First-principles data

[HSE06] wurtzite AlN (P63mc), Ca on Al's site next to Si on Al's site, charge +1, spin 1/2, about C1 symmetry, nucleus: Al with 4 N at 1.86 to 1.90 Å, 1.9 Å from the atom with the most spin, the lower in isotropic coupling's size of 2 such (remark: the isotropic part lacks core polarization): isotropic ²⁷Al hyperfine coupling a = -27.3 MHz, axial ²⁷Al hyperfine coupling b (A∥ = a + 2b) = 0.81 MHz
[HSE06] α-aluminium oxide, gallium incorporated on the aluminum sublattice paired with silicon incorporated on the aluminum sublattice, charge 0, spin 1/2, about C3 symmetry, nucleus: Al with 6 O at 1.84 to 2.01 Å, 3.31 Å from the atom with the most spin, mean of 3 alike (remark: this charge is never the stable one; the isotropic part lacks core polarization): isotropic ²⁷Al hyperfine coupling a = 5.00 MHz, axial ²⁷Al hyperfine coupling b (A∥ = a + 2b) = 0.56 MHz